Calculations on a bilayer of PtSSe (S-Pt-Se from the bottom) on PtS2 in AbC BcA stacking (sites lettered from the bottom, anions in capitals, strained to a common lattice) with DFT-LDA (remark: not checked against measurements) yield an E<sub>VBM</sub> − E<sub>vac</sub> (top side) of -5.277 eV and an energy of the conduction band bottom with the top-side vacuum level set to zero of -4.421 eV.

With rev-vdW-DF2 with spin-orbit coupling, we obtain for an antiparallel bilayer of H-WTe2 in AbA CbC stacking (sites lettered from the bottom, anions in capitals) (remark: not checked against measurements) a VBM at K relative to the vacuum level above of -4.639 eV, a VBM weight on layer 1 from the bottom of 50 %, a VBM weight on layer 2 from the bottom of 50 %, a CB edge position (K point) vs. top vacuum level of -3.840 eV, a proportion of the conduction-band-edge state localised in layer 1 from the bottom of 50 % and a proportion of the conduction-band-edge state localised in layer 2 from the bottom of 50 %.

Calculations on an antiparallel ZnBr<sub>2</sub>/SnSe<sub>2</sub> heterobilayer (CdI<sub>2</sub>-type ZnBr<sub>2</sub> on top) in AbC AcB stacking (sites lettered from the bottom, anions in capitals, strained to a common lattice) with DFT-LDA (remark: not checked against measurements) yield an E<sub>VBM</sub> − E<sub>vac</sub> (top side) of -5.817 eV and an energy of the conduction band bottom with the top-side vacuum level set to zero of -5.163 eV.

Calculations on a parallel bilayer of CdI<sub>2</sub>-type ZnBr<sub>2</sub> on ZrS<sub>2</sub>, strained to a common lattice, AbC AbC stacked (sites lettered from the bottom, anions in capitals, strained to a common lattice) with r2SCAN+rVV10 (remark: not checked against measurements) yield a Γ-point valence band edge referenced to the upper vacuum level of -6.765 eV, a VBM weight on layer 1 from the bottom of 100 %, a VBM weight on layer 2 from the bottom of 0.00 %, a CBM energy at the M point referenced to the top-surface vacuum level of -5.182 eV, a proportion of the conduction-band-edge state localised in layer 1 from the bottom of 99 % and a proportion of the conduction-band-edge state localised in layer 2 from the bottom of 1 %.